First-principles data

formula; symmetry; method; ρ0 × λ (∥ c) [10⁻¹⁶ Ω m²]
rhombohedral ZnAl; R-3m, no. 166; DFT-PBEsol; 6.089